crystal; symmetry; case; theory; remark; result
cubic Rh₂CuO₄; -; V_Rh×, 28-atom cell, chemical potentials of the pure elements; HSE; doubtful: it includes the strain energy of another functional's geometry; E_form 3.47 eV
TlCaI₃; P2₁/m; nanosheet, 3-layer; HSE; -; electron effective mass m* 0.87 m_0
MgC₂; P4₂/mnm; Cd_Mg, 1 of 16 replaced; PET-MAD-S 1.6 (machine-learned potential); -; substitutional energy 2.12 eV
Zr₂N₂Se; P6₃/mmc; Ge_N, 1 of 16 replaced; BLYP; doubtful: it includes the strain energy of another functional's geometry; substitutional energy 6.27 eV